According to DFT-PBEsol, TiWCo6 (space group P-6m2) has a unit-cell parameter a of 5.024 Å, a c of 4.047 Å, a mass density of 10.99 g/cm3 and a ⟨dNN⟩ of 2.439 Å.
At the r²SCAN+SOC level, IrCuIn2 (space group P4/mmm, no. 123) shows a formation energy per atom of 0.0 eV/atom.
At the GW (G₀W₀@PBE) level, Na3VSe4 (space group I-43m, no. 217) shows a theoretical direct band gap of 1.842 eV.
According to DFT-HSE06, Cs2AgAsBr6 (space group Fm-3m) has a theoretical direct band gap of 2.639 eV.